Calculated properties

We ran PBEsol on orthorhombic intermetallic Ti₅Co₆Zn [Immm, orthorhombic] (remark: without LO-TO splitting) and found that its highest phonon wavenumber at q = 0 (without LO–TO splitting) is 327 cm⁻¹.